Computed values

With r²SCAN+rVV10, we obtain for the (102) surface of Cd4TeSeS2 (space group I-42m) (ending in Cd over Cd2TeSeS2) an outward shift δz of outer Cd atoms with respect to mid-slab of -0.57 angstrom.
With r2SCAN, we obtain for the (0 0 1) surface plane of BiCuSF$_{2}$ (space group Cmcm) (terminated by half a plane of Cu over F) an outward shift δz of outer Cu atoms with respect to mid-slab of -1.15 angstrom.
Calculations on the (1 0 0) surface plane of Ba$_{2}$ZrTaO$_{6}$ (space group Fm$\bar{3}$m) (terminated by half a plane of Ba$_{2}$O$_{2}$ over ZrTaO$_{4}$) with r2SCAN yield an outward shift δz of outer O atoms with respect to mid-slab of -0.08 angstrom and an outward shift δz of outer Ba atoms with respect to mid-slab of -0.05 angstrom.
With r2SCAN, we obtain for the (10$\bar{1}$1) surface plane of SrRu$_{2}$O$_{8}$ (space group R$\bar{3}$) (terminated by O over RuO) an outward shift δz of outer O atoms with respect to mid-slab of 0.04 angstrom.
Calculations on the (2 1 0) surface plane of EuPdCd (space group Pnma) (terminated by Pd over Eu) with r2SCAN yield an outward shift δz of outer Pd atoms with respect to mid-slab of -0.29 angstrom.
Calculations on the (40-1) surface of NiV2S4 (space group C2/m) (ending in half a plane of NiS2 over V) with r2SCAN yield an outward shift δz of outer Ni atoms with respect to mid-slab of -0.44 angstrom and an outward shift δz of outer S atoms with respect to mid-slab of 0.01 angstrom.
Calculations on the (0001) surface plane of ScSiTe$_{3}$ (space group P$\bar{3}$1m) (terminated by 3 Te over Si) with r²SCAN+rVV10 yield an outward shift δz of outer Te atoms with respect to mid-slab of 0.00 angstrom.
Calculations on the (0 0 1) surface plane of ZrAg$_{2}$ (space group I4/mmm) (terminated by Ag over Zr) with r2SCAN yield an outward shift δz of outer Ag atoms with respect to mid-slab of 0.11 angstrom.
Calculations on the (1 1 0) surface plane of zinc-blende indium(III) antimonide (space group F$\bar{4}$3m) (terminated by InSb over InSb) with r²SCAN+rVV10 yield an outward shift δz of outer In atoms with respect to mid-slab of -0.56 angstrom and an outward shift δz of outer Sb atoms with respect to mid-slab of 0.30 angstrom.
With r2SCAN, we obtain for the (1 0 2) surface plane of SrHfPt (space group P4/nmm) (terminated by Hf over Pt) an outward shift δz of outer Hf atoms with respect to mid-slab of -0.10 angstrom.
Calculations on the (0 1 0) surface plane of ZnBeS$_{2}$ (space group Pna2$_{1}$) (terminated by S over ZnBe) with r2SCAN yield an outward shift δz of outer S atoms with respect to mid-slab of 0.09 angstrom.
Calculations on the (1 1 0) surface plane of B2 FeCo (space group Pm$\bar{3}$m) (terminated by FeCo over FeCo) with r2SCAN yield an outward shift δz of outer Fe atoms with respect to mid-slab of 0.00 angstrom and an outward shift δz of outer Co atoms with respect to mid-slab of -0.10 angstrom.